Computed values

Formula & Symmetry & System & Theory & Remark & Result \\
\hline
Hf$_6$In$_2$S (111) & Fm-3m, cubic & 21.0 Å film & DFT-PBEsol & - & workfunction 4.09 eV \\
ordered Ba$_{0.25}$Sr$_{0.75}$S (110) & P4/mmm, tetragonal & 9.1 Å film & DFT-PBEsol & - & IP 4.34 eV \\
TlFeBr$_3$ (010) & Pnma, orthorhombic & 5.7 Å film & hybrid DFT (HSE06) & - & theoretical E$_g$ 2.43 eV \\
CdZn$_5$O$_6$ & Cm, monoclinic & - & TPSSh & - & theoretical largest energy gap near the Fermi level 1.231 eV; theoretical energy gap between occupied and unoccupied states 1.231 eV \\
rutile-type IrO$_2$ & - & rhenium-for-iridium substitution, 1 in 8 & WC & doubtful & M$_{tot}$ per cell 0.253 μB \\
Ag$_7$Al$_3$ & Pmm2, orthorhombic & - & vdW-DF3-opt2 & - & theoretical E$_g$ 0.00 eV \\
La2Pd4Ga3Si & C222 & Hg substituting for Ga (4-fold site), 1 in 9 & optB88-vdW & doubtful: it includes the strain energy of another functional's geometry & substitution energy E$_{sub}$ 0.14 eV \\
MgCd6Se6Te & R3m & neutral Cd vacancy (site 5 of 6), 42-atom cell, from the pure elements & DFT-PBEsol & - & formation enthalpy 3.37 eV \\
Sr2ZnO2I2 & - & Cl substituting for O in a sheet, 1 in 8 & MS-PBEl & doubtful & workfunction 3.07 eV \\
Y$_3$Ge$_2$ (101) & P4/mbm, tetragonal & 5.5 Å film & DFT (r2SCAN) & - & γ$_{surf}$ 1.44 J/m^2 \\
Hf$_3$Te$_2$ & I4/mmm, tetragonal & manganese-for-hafnium substitution (10-fold site), 1 in 15 & rev-vdW-DF2 & - & substitution energy E$_{sub}$ 1.24 eV \\
KTaO$_3$ & Pm-3m, cubic & magnesium-for-potassium substitution, 1 in 8 & DFT (LDA) & doubtful: it includes the strain energy of another functional's geometry & substitution energy E$_{sub}$ 1.40 eV \\